Simulation summary

SevenNet-0 (machine-learned potential) run on Pb2Sn2Te3S (P4/mmm) finished: bulk modulus B = 46 GPa